Calculated properties

When CaTi4SnGe2O12 [Pmmn] is calculated with r2SCAN, the atomic volume is 13.5 Å³ per atom.